First-principles data

ωB97M-V/C-PCM//B3LYP-D4 predicts that the Si–O bond-breaking reaction of HF with the aluminum silicate cluster Si(OH)<sub>3</sub>-OAl(OH)<sub>2</sub>(H<sub>2</sub>O) in water (3 additional explicit H₂O, etchant at 1 mol L⁻¹, associative reaction path) (remark: this method missed its lab check; includes the metal's uptake of water; the metal may hold too few waters; forms with a further bridge, which can be much lower, were left out) has a Gibbs free energy change at 25 °C from the separated reactants to transition state 1 (Si-F bond-forming step) of 21.5 kJ mol⁻¹ and a Gibbs free energy of the first intermediate (adduct) relative to the separated reactants at 25 °C of 17.1 kJ mol⁻¹.

r²SCAN predicts that Ge on C's site in W2C (space group P-31m) (the lowest of the inequivalent sites, rich limits set by the pure elements or spontaneous vacancies, ignoring other compounds) (remark: not checked against measurements) has a heat of solution of bulk germanium at the W-rich limit of 4.58 eV and a heat of solution of bulk germanium at the C-rich limit of 4.66 eV.

PBEsol on r²SCAN geometries predicts that interstitial Pd in Ti2AlN (space group P63/mmc) (remark: not checked against measurements) has a solution energy of Pd relative to bulk Pd of 0.77 eV.

PBEsol on r²SCAN geometries gives Mn migration by the interstitial mechanism in W2N (space group I41/amd) a μ(Mn) at the transition state of 0 Bohr magnetons.

rev-vdW-DF2 gives SiH2CH3 adsorbed on Si-terminated PtSi(011) (axes b < a < c) precovered with 15.8 Si per nm² (1.58 nm² cell) (remark: the surface itself rearranges; the layer rearranges into a lower form than its reference; the search may have missed a lower arrangement of the layer) a net Bader charge of the adsorbate of 0.19 e, a change in surface work function after adsorption of -0.06 eV and a wavenumber of the stiffest harmonic adsorbate mode of 3020 cm^-1.

r²SCAN+rVV10 gives the reaction O-VCl3* + H2O → O-VCl2(OH)* + HCl (co-reactant's ligand exchange; following O-H* + VCl4 → O-VCl3* + HCl; the grafted V is bonded to one O and one OH of the surface) on low-cristobalite SiO<sub>2</sub>(101) with 4.9 single silanol groups per square nanometre (1.63 nm² supercell) a Bader charge of the reacting V atom at the transition state of 2.02 e and a Bader charge of the reacting Cl atom at the transition state of -0.49 e.

r²SCAN on r²SCAN+rVV10 geometries predicts that a surface Pd atom (bonded to 9 Pd, and to Cl of the adsorbate; level with the adsorbate-free surface's top heavy atom; one of 4 alike) beside reacted SiCl4 (split into Cl3Si (on Pd) and Cl (on Pd)) on clean Pd(111) surface (at a coverage of 0.95/nm²) (remark: other products may be lower) has an initial-state Bader charge of Pd (no core hole) of 0.09 e, a Bader charge of Pd with the core hole (hole charge included) of 0.26 e and a difference between the highest and lowest initial-state Pd 3d5/2 shifts of like atoms of 0.15 eV.

HISS predicts that interstitial O near the interface of monoclinic HfO2(001) on amorphous SiO2 (0.3 Å into the monoclinic HfO2 from interface 2, bonded to 2 Si at charge +2, bonded to 2 Si at charge -2) (remark: one site in one model; the defect moves or rebonds away from this site; its depth differs with its charge; the same calculation in HSE06 missed its lab check) has a (+2/+1) charge transition level above the VBM of monoclinic HfO<sub>2</sub> of 1.59 eV and a (+1/0) charge transition level above the VBM of monoclinic HfO<sub>2</sub> of 1.98 eV.